Simulation summary

V2B3 in Cmcm
functional: r²SCAN
elongation of the equilibrium shape: 1.08
flatness of the equilibrium shape: 1.06
mean surface energy of the equilibrium shape: 2.94 J/m²
formation energy of a 5 nm particle: -0.647 eV per atom
sphericity of the equilibrium shape: 0.90

SmSbO4 in P21/c
functional: r²SCAN
density: 7.14 g/cm³
energy above competing phases: -64 meV/atom